Q: What does HSE06 hybrid DFT give for SbBN₂ (P-3m1)?
A: The calculated smallest direct gap is 2.965 eV.

Q: What does HSE06@PBE give for SnGeSSe (Pmc2₁) (biaxial ε∥ = -1%, (001) plane)?
A: The calculated smallest direct gap is 1.346 eV.

Q: What does DFT (PBEsol) give for Ni7Ge2Si2 (P3m1) (at 6 GPa)?
A: The volume is 11.3 Å³/atom.

Task: estimate the DFT (PBEsol) result for NbMoN2 (P3m1) (on the lattice of HfMoN2).
Answer: calculated band gap 0.00 eV